First-principles data

When HgO (Pnma) is measured, the band gap is 2.15 eV (300 K). At the PBE+D3(BJ) level, hexagonal mercuric oxide (remark: doubtful) shows a computed band gap of 1.2 eV.

According to GFN1-xTB (tight binding), 3R-MoSSe in R3m (+3% uniaxial strain along [11-20], other dimensions held) has an energy relative to the unstrained cell of 6.877 meV/atom and a uniaxial stress, positive in tension of 3.785 GPa.

At the vdW-DF level, Ca₈Sb₄OH₂ in I4/mmm shows a volume of 25 Å³/atom.

According to GGA-PBE, Sr₂ZrNbO₆ in P4/mmm has a volume of 14 Å³/atom.